Computed values

1. hydroxylated α-Al2O3(0001), with 15.3 bridging OH per nm², gain peak (mostly the O-H stretch of hydrogen-bonded OH bonded to two Al) in the infrared difference spectrum (after less before, reacting groups only, field normal to the surface, 20 cm-1 line width) of the step O-H* + SiH3(NSi2H6) → O-SiH3* + disilazane, 1.4 nm² cell: r2SCAN+rVV10 (remark: not checked against measurements; the product may have lower forms) infrared intensity gained (per cell, as that of one line of the same height) 52 km/mol
2. GeH(GeH3)(OH)-GeH3 germanium cluster model with its Ge-Ge bond oxidized by H2O2 and HF in aqueous solution, stepwise oxidation mechanism, with 3 additional explicit waters, etchant as a preformed complex at 1 M: r2SCAN-D4/SMD//B3LYP-D4 (remark: this method missed its lab check; no saddle was found, so a constrained structure stands in for it) Gibbs energy of the first transition state relative to the separated reactants (Ge-O forms and H transfer, 25 °C) 61.5 kJ/mol
3. TiSi2 (Cmcm), interstitial N next to a vacancy of Si, vacancy on the 4c Si site whose nearest neighbor is Si at 2.38 Å: LAK + defect scattering theory (remark: not checked against measurements) residual resistivity in the dilute limit (averaged over directions) 42.9 μΩ cm per at.%
4. Cl + SiCl(CH3)3 → HCl + SiCl(CH2)(CH3)2 (abstraction, gas phase): r2SCAN-D4//ωB97X-D3(BJ) (remark: the same calculation in ωB97M-V missed its lab check on activation energies; the saddle lies below the separated products) activation enthalpy at 298 K (from separated reactants, doublet path) -41.4 kJ/mol
5. zircon-type hafnium orthosilicate, aluminum–phosphorus defect pair (Al(Si)–P(Si)), global-minimum configuration found for each charge state: HSE06 (remark: the supercell may bias an open shell's anisotropy; not checked against measurements) lowest principal value of the elastic dipole (positive if it expands the crystal) (charge +1, Fermi level at the valence band top) 1.5 eV, middle principal value of the elastic dipole (positive if it expands the crystal) (charge +1, Fermi level at the valence band top) 6.0 eV, highest principal value of the elastic dipole (positive if it expands the crystal) (charge +1, Fermi level at the valence band top) 8.6 eV
6. indium(III) phosphide (InP), carbon–carbon defect pair (C(P)–C(P)), charge +1, spin 1/2, about Cs symmetry, nucleus: P with 4 In at 2.54 to 2.60 Å, 2.56 Å from the atom with the most spin, mean of 2 alike: r2SCAN on HSE06 geometries (remark: this charge is never the stable one; the isotropic part lacks core polarization) isotropic ³¹P hyperfine coupling a 75.7 MHz, axial ³¹P hyperfine coupling b (A∥ = a + 2b) 15.5 MHz
7. Cl-terminated Ge(111) (one Cl per top Ge) with 1.6 O per nm² adsorbed, cell area 1.25 nm²: r2SCAN+rVV10 (remark: a rebuilt layer, which a real surface needn't reach; this method missed its lab check on level shifts) highest occupied level of the slab's upper half (relative to vacuum) -6.26 eV, lowest unoccupied level of the slab's upper half (relative to vacuum) -5.48 eV
8. interstitial Fe atom in amorphous hydrogenated silicon nitride, a-SiN:H, containing 20 at.% H, defect charge +1, EF at mid-gap, mean over cells (lowest-energy site in each): DD-PBE0 on r2SCAN geometries (remark: not checked against measurements; the glass is a bond-switching model; the glass settled further in some cells) solution energy (against a free Fe atom) -1.68 eV
9. the reaction MoCp2* → Mo(Cp)* + (Cp)* on Mo/Si-terminated tetragonal MoSi2(110): r2SCAN+rVV10//rev-vdW-DF2 (remark: this method puts whole depositions too far uphill) reaction energy (each species adsorbed separately) 0.05 eV
10. clean 2×1-reconstructed Si(001) surface, band of the Si-C stretch of CH3 bonded to Si (one mode per cell) at the reacting site after the step SiH3CH3(g) → SiH2CH3* + H* (at the two atoms of one dimer (bare Si and bare Si)), simulation cell of 2.4 nm²: r2SCAN+rVV10 (remark: the product may have lower forms) harmonic wavenumber 709 cm-1, harmonic wavenumber with D in place of H 630 cm-1
11. reaction Ru(acac)2(CO)2* → Ru(acac)2(CO)* + CO* on Ru(0001) precovered with 5.7 CO per nm², 1.59 nm² cell, acac: acetylacetonate: rev-vdW-DF2 (remark: this method missed its lab check on clean surfaces' barriers; any barrier to entering the layer is left out) energy of the transition state relative to the gas-phase reactant -2.61 eV
12. hexagonal boron nitride, boron-site aluminum, M_tot = 1 μ_B at q = -1, M_tot = 0 μ_B at q = -2: HISS (remark: one charge is never the lowest (negative U); such values missed their lab check) relaxation energy (charge -1, from the geometry of charge -2) 1.20 eV, Huang Rhys factor (charge -1, from the geometry of charge -2) 25, effective phonon energy (charge -1, along the -1/-2 configuration coordinate) 45 meV, relaxation energy (charge -2, from the geometry of charge -1) 1.12 eV, Huang Rhys factor (charge -2, from the geometry of charge -1) 20, effective phonon energy (charge -2, along the -1/-2 configuration coordinate) 50 meV